Calculated properties

monoclinic V6C5 (space group C2/m), (110) surface, 4.2 Å film by GGA-PBEsol -> surface energy 3.33 J/m2
(100) AuAsO4 surface (space group I-4), 15.1 Å thick by MACE-MPA-0 (machine-learned potential) -> surface energy 0.29 J/m2
Bi2Ge3O9 (space group P63/m), In incorporated on the Bi sublattice, substituted fraction x = 1/4 by r²SCAN+D3(BJ) -> lattice constant a 6.804 Å, lattice constant c 10.08 Å, mean distance from the doped site to its 3 nearest neighbours 2.101 Å, change in volume per atom -2.163 %
ordered Hf0.5Ti0.5GeO4 (space group Pmmm), S incorporated on the O sublattice (next to 1 Ge and 2 Ti), dopant: S, 3.12% by HSE12+SOC -> calculated widest gap near the Fermi level 2.525 eV, calculated gap between filled and empty levels 2.525 eV